Computed values

1. the gas-phase dissociative ionization e⁻ + Se(SiH3)Cl → SeCl⁺ + SiH3 + 2 e⁻: CCSD(T)//ωB97X-D3(BJ) (remark: not checked against measurements) thermochemical threshold at 0 K 12.31 eV